## reaction Ru(cymene)(chd)* → Ru(chd)* + cymene* on Ru(0001) precovered with 3.8 NH per nm², 1.59 nm² cell, chd: 1,3-cyclohexadiene, cymene: p-cymene
harmonic transition-state theory on RPBE//rev-vdW-DF2 results
remark: DFT didn't follow the whole path; the saddle is mainly another motion than the bond's breaking; may be too fast, as any rise to the separated fragments isn't counted; the reactant is unbound in this method, so this means little
log10 of the forward rate constant in s⁻¹ (200 °C): -11.8
log10 of the forward rate constant in s⁻¹ (300 °C): -7.6
log10 of the forward rate constant in s⁻¹ (400 °C): -4.6